- a free-standing (110) film of 6 cation layers cut from rutile (P42/mnm) TiO2, 2×1 cell, bare, doped with 1 Ta for Ti and 1 N for O per 38 Å² cell, dopants in the outermost cation layer: r2SCAN+rVV10 (remark: this method missed its lab check) E_seg, energy with the dopant at the segregated site minus that with it at the film center -0.370 eV per Ta